r2SCAN+rVV10 run on polar orthorhombic (Pca21) ZrO2 with Zn on 3.12% of the cation sites and compensating vacancies on 1.56% of the O sites, (001) film at +2% biaxial strain, one quasi-random Zr31ZnO63 cell, single domain, axis 1 the long one and 3 along the polarization as counted from fluorite finished: piezoelectric tensor component e33 at fixed internal coordinates = 0.57 C m⁻², internal-strain contribution to the piezoelectric constant e33 = -2.62 C m⁻², clamped-ion elastic constant C33 = 399 GPa
transition-state theory on rev-vdW-DF2//r2SCAN+rVV10 run on clean GaSb(110) surface, etch step *SbH + HF(g) → F (on 1 Ga) + *SbH-H (HF splitting its H-F bond; once the site has reacted with 1 HF), simulation cell of 1.58 nm² (remark: not checked against measurements) finished: log10 of the forward rate per vacant site (s⁻¹) from the gas at a reactant partial pressure of 1 Torr and 25 °C = -0.3, log10 of the forward rate per vacant site (s⁻¹) from the gas at a reactant partial pressure of 1 Torr and 250 °C = 1.0, log10 of the forward rate per vacant site (s⁻¹) from the gas at a reactant partial pressure of 1 Torr and 600 °C = 1.8, log10 of the forward rate constant (s⁻¹) at 25 °C, starting from the adsorbed reactant = -0.1, log10 of the forward rate constant (s⁻¹) at 250 °C, starting from the adsorbed reactant = 5.6, log10 of the forward rate constant (s⁻¹) at 600 °C, starting from the adsorbed reactant = 8.7
r²SCAN run on InAlP2 (P-4m2) with Zn on 12.5% of the Al sites (1.4×10²¹ cm⁻³), ordered alloy, periodic array of neutral dopants, at the undoped r2SCAN lattice (remark: not checked against measurements) finished: average linear lattice expansion if the cell were free to relax = -0.029 %, c-axis lattice strain upon cell relaxation = 0.043 %, basal-plane strain upon cell relaxation = -0.065 %, dopant lattice expansion coefficient β = (Δa/a)/N = -0.21 Å3, calculated strain-only band gap change ΔEg on doping = -0.005 eV
HSE run on H interstitial near the amorphous Al2O3/amorphous SiO2 interface, depth of 4.7 Å in amorphous SiO2 from interface 1, 1 O neighbor(s) in charge state +1, 1 Si neighbor(s) in charge state -1 (remark: one site in one model) finished: net magnetic moment (spin only) in charge state +1 = 0.00 Bohr magnetons, closest-neighbor bond length of the H atom, to O, charge state +1 = 0.967 Å, atomic charge of H in the intrinsic atomic orbital basis, charge state +1 = 0.41 e
LAK on r2SCAN geometries run on a-InGaZnO (In:Ga:Zn = 1:1:2), Zn atom (bonded to 4 O; 3.51 Å from the defect) at an O vacancy (charge 0; the missing O was bonded to 1 In, 1 Ga and 2 Zn; nearest metals Ga at 1.6 Å, In at 1.6 Å, Zn at 2.7 Å, Zn at 2.9 Å and Ga at 3.1 Å) (remark: such values missed their lab check; a learned potential made the glass; the sign means little, as η is near 1) finished: nuclear quadrupole coupling constant C_Q of ⁶⁷Zn = 19.1 MHz
r2SCAN+rVV10 run on short-circuited Ru(0001)/HfO2(001)/Ru(0001) capacitor with a polar Pca2_1 film, 8 cation planes thick, hcp Ru strained to fit the film, abrupt single-domain model, polarization counted from cubic fluorite, polarized from bottom to top, with one O moved from the film's outermost layer into the electrode at the bottom interface, one per 79 Å², neutral cell (remark: not checked against measurements; the electrode is strained by up to 6.4%; the moved atom left the layer that it was put in) finished: Bader electron transfer from the defect to the bottom electrode atoms = -0.11, net electrons gained by the top electrode's host atoms from the defect (QTAIM) = 0.04, AIM charge of the moved O = -0.93 e, distance of the displaced O past the first metallic plane of the electrode = 0.42 Å
HSE06 on r2SCAN geometries run on a-InGaO (In:Ga = 1:2), Ga atom (bonded to 4 O at 1.79 to 1.91 Å), sample 4, generated by quenching, no defect introduced (remark: such values missed their lab check; a learned potential made the glass) finished: quadrupole interaction constant C_Q of the ⁷¹Ga nucleus = 15.8 MHz
PBEsol on HSE06 geometries run on monoclinic hafnium(IV) oxide in P21/c, La dopant on a Hf site complexed with an Y dopant on a Hf site, charge -1, spin 1/2, about C1 symmetry, nucleus: O with 1 Hf at 2.06 Å, 1 O at 2.13 Å, 1 Y at 2.17 Å and 1 La at 2.30 Å, with the most spin (remark: this charge is never the stable one) finished: isotropic ¹⁷O HFCC = -33.5 MHz, A_dip(¹⁷O) (A∥ = A_iso + 2A_dip) = -71.5 MHz, quadrupolar coupling constant χ of oxygen-17 = -7.28 MHz, Voronoi atomic spin population ρ = 0.447 electrons
optB88-vdW//rev-vdW-DF2 run on Si3H8 adsorbed on the CH3O-precovered Si-terminated NbSi2(10-12) surface (7.8 CH3O/nm²), in-plane cell area 1.53 nm² (remark: the same calculation in rev-vdW-DF2 missed its lab check on clean surfaces; the surface itself rearranges; an adsorbed state may be short-lived; it may split as it lands; it binds differently on the clean surface) finished: ΔΔE_ads vs. clean surface (positive = weaker binding) = 0.60 eV
PBEsol on r2SCAN geometries run on Ti2AlC in P63/mmc, Pd migration by the vacancy mechanism, on Al's site, paired with a vacancy of Al (remark: the same calculation in r2SCAN missed its lab check) finished: Q at fixed vacancy concentration = 0.74 eV
r²SCAN run on a-InGaZnO (In:Ga:Zn = 5:1:6), Zn atom (bonded to 5 O; 3.64 Å from the defect) at interstitial H (charge -1; as H on metal; nearest metals In at 1.8 Å, In at 1.9 Å, In at 2.8 Å, Ga at 3.1 Å and In at 3.5 Å) (remark: such values missed their lab check; a learned potential made the glass; usually not the lowest form at this charge; includes a lasting rearrangement of the glass) finished: nuclear quadrupole coupling constant C_Q of ⁶⁷Zn = -29.5 MHz, asymmetry parameter of the nuclear quadrupole interaction = 0.83
HSE run on N vacancy with added O near the interface of SiO2 on Si3N4 (model 2), a-Si3N4 side of interface 1, d = 0.0 Å (remark: one site in one model; shallow levels aren't counted) finished: energetically favored charge state with the Fermi level at the top of the valence band of amorphous Si3N4 = 1 e, thermodynamically stable charge state for EF at the a-Si3N4 CBM = -1 e